Compound	Space group	System	Method	Average volume per atom [A^3/atom]
Cd2Hg2S2TeSe	Pm	+2.4% uniaxial strain along [001]	PBE	30.1